HSE06 run on K2MgSnTe4 (#121) finished: theoretical lowest direct bandgap = 1.903 eV
r2SCAN+SOC run on Nb3B4(1 0 0) (#71), film thickness 7.8 Å finished: work function Φ = 3.99 eV [observed: Nb3B4 (Immm): work function = 3.89 eV (298 K)]
vdW-DF2 run on Ca2AuBi (Fm-3m), (110) surface, 7.9 Å film (remark: doubtful) finished: work function Φ = 3.62 eV
HSE06 run on Hf2SnS6, neutral S vacancy in a sheet, 36-atom cell (remark: doubtful) finished: VBM depth below vacuum = 6.76 eV
HISS run on Co5NiCu2 (#25) (remark: doubtful: the cells may be in different spin or electronic states, so their differences needn't come from the stated change) finished: density of electronic states g(E) within roughly 0.4 eV on either side of the Fermi level = 0.205 states/eV per atom, spin polarization near EF = -0.98 %, maximum spin magnetic moment on a single atom = 2.222 μ_B
PBEsol run on Sr2RuRhO6 (#148), Na atom occupying a Sr lattice site, 1/6 substitution finished: density of electronic states g(E) within roughly 0.4 eV on either side of the Fermi level = 0.523 states/eV per atom, spin polarization near EF = 10.02 %, cell spin magnetic moment = 7.712 μ_B, maximum spin magnetic moment on a single atom = 1.301 μ_B
r2SCAN+D3(BJ)+SOC run on Bi5SbS3Te6 (Cm), sheet, 2 layers finished: cleavage energy = 0.32 J m-2
PBEsol run on Lu2Sc2Cu4O4Se3S (#107) finished: hole conductivity effective mass (directional harmonic mean) = 0.526 m_0
HSE06 run on TaCo2Ni, slab cut parallel to the (100) plane, about 9 Å thick, with copper in place of the outermost cobalt finished: total magnetic moment per atom = 0.28 μ_B/atom
HISS run on YHBrI, two-dimensional crystal finished: theoretical largest Eg near the Fermi energy = 4.796 eV, theoretical HOMO-LUMO energy gap ΔEHL = 4.796 eV
HSE06 run on Cs2CdGeS2O2 (#5) finished: hole conductivity effective mass (directional harmonic mean) = 1.391 m_0
r2SCAN run on Fe4Ni5, slab cut parallel to the (100) plane, ~11 Å thick ({110} of the parent cubic lattice) finished: work function Φ = 4.24 eV
LDA run on HfPd14Al (#123), neutral missing Pd atom (site 5 of 5), 32-atom supercell, referenced to the pure elements (remark: doubtful: it includes the strain energy of another functional's geometry) finished: energy of formation = 2.09 eV
BEEF-vdW run on NiAg8In5 (Pm) finished: density of electronic states g(E) within roughly 0.4 eV on either side of the Fermi level = 0.349 states/eV per atom
mBEEF run on CsCaInBr6(11-20) (#149), film thickness 14.4 Å (remark: doubtful: it includes the strain energy of another functional's geometry) finished: γ_surf = 0.15 J m-2
r2SCAN run on YAgW2O8 (#12), neutral missing W atom (6-fold site), 24-atom supercell, referenced to the pure elements finished: energy of formation = 12.40 eV
HSE06 run on Zr8NO3 (#12), neutral missing Zr atom (site 1 of 3), 36-atom supercell, referenced to the pure elements (remark: doubtful: it includes the strain energy of another functional's geometry) finished: energy of formation = 3.65 eV
HSE06 run on SnGe3C2(11-20) (#156), film thickness 3.6 Å finished: theoretical Eg = 0.60 eV
MVS run on In5AlP4Sb2 (#25), neutral P on the In site (next to 2 P and 2 Sb), periodic cell with 24 atoms finished: cell spin magnetic moment = 0.010 μ_B, maximum spin magnetic moment on a single atom = 0.001 μ_B
PBEsol run on Ru4Ir (#187), Pd atom occupying a Ru lattice site (site 1 of 5), with 12.5% palladium finished: density of electronic states g(E) within roughly 0.4 eV on either side of the Fermi level = 0.889 states/eV per atom
LDA run on Al5P2Sb3(11-20) (#160), film thickness 6.2 Å (remark: doubtful: it includes the strain energy of another functional's geometry) finished: γ_surf = 0.77 J m-2
r2SCAN run on RbBr4 (#1), I atom occupying a Br lattice site (site 1 of 8), 1/24 substitution finished: substitutional energy = 0.21 eV
HSE06 run on V3GaO8 (Cm), Ti substituting for V (site 1 of 3), 16.7% Ti (remark: doubtful: the cells may differ in a second way, such as a distortion that only some of them made, so their differences needn't come from the stated change) finished: theoretical largest Eg near the Fermi energy = 2.094 eV, theoretical HOMO-LUMO energy gap ΔEHL = 2.094 eV
r2SCAN run on Sc4AsTe4 (I4/m) finished: calculated density = 5.239 g/cm3, mean nearest-neighbor separation = 2.760 angstrom, unit cell dimension a = 9.055 angstrom, c = 5.914 angstrom, average distance from Te to its 5 nearest neighbors = 2.962 angstrom